platinum digermanide (PtGe$_2$) (Pnnm, No. 58) / r2SCAN meta-GGA / elastic constant C$_{11}$ 248 GPa / elastic constant C$_{12}$ 116 GPa / elastic constant C$_{13}$ 93.7 GPa / elastic constant C$_{22}$ 253 GPa / elastic constant C$_{23}$ 83.7 GPa / elastic constant C$_{33}$ 134 GPa
ZnPd2PtO6 (Cmmm) / r2SCAN meta-GGA / elastic constant C$_{11}$ 329 GPa / elastic constant C$_{12}$ 151 GPa / elastic constant C$_{13}$ 137 GPa / elastic constant C$_{22}$ 357 GPa / elastic constant C$_{23}$ 144 GPa / elastic constant C$_{33}$ 288 GPa
Y$_2$PdCu (P2$_1$/m, No. 11) / r2SCAN meta-GGA / elastic constant C$_{11}$ 114 GPa / elastic constant C$_{12}$ 69.9 GPa / elastic constant C$_{13}$ 60.1 GPa / elastic constant C$_{22}$ 112 GPa / elastic constant C$_{23}$ 66.8 GPa / elastic constant C$_{33}$ 101 GPa
ZrNbC$_2$ (R-3m, No. 166) / r2SCAN meta-GGA / elastic constant C$_{11}$ 526 GPa / elastic constant C$_{12}$ 133 GPa / elastic constant C$_{13}$ 154 GPa / elastic constant C$_{33}$ 511 GPa / elastic constant C$_{44}$ 213 GPa / elastic constant C$_{14}$ 25.6 GPa
MnFeNi$_4$ (C2/m, No. 12) / r2SCAN meta-GGA / elastic constant C$_{44}$ 135 GPa / elastic constant C$_{55}$ 82.1 GPa / elastic constant C$_{66}$ 128 GPa / elastic constant C$_{15}$ 22.8 GPa / elastic constant C$_{25}$ 4.8 GPa / elastic constant C$_{35}$ -15.8 GPa
Y2NiGe6 (Amm2) / r2SCAN meta-GGA / elastic constant C$_{44}$ 63.7 GPa / elastic constant C$_{55}$ 54.1 GPa / elastic constant C$_{66}$ 68.6 GPa
Mg$_{14}$NiCrO$_{16}$ (Pmmm, No. 47) / r²SCAN+U / elastic constant C$_{11}$ 303 GPa / elastic constant C$_{12}$ 108 GPa / elastic constant C$_{13}$ 108 GPa / elastic constant C$_{22}$ 323 GPa / elastic constant C$_{23}$ 90.0 GPa / elastic constant C$_{33}$ 282 GPa
Ti$_2$FeNiPt$_2$Ga$_2$ (P-4m2, No. 115) / r2SCAN meta-GGA / elastic constant C$_{11}$ 282 GPa / elastic constant C$_{12}$ 105 GPa / elastic constant C$_{13}$ 177 GPa / elastic constant C$_{33}$ 209 GPa / elastic constant C$_{44}$ 84.6 GPa / elastic constant C$_{66}$ 16.8 GPa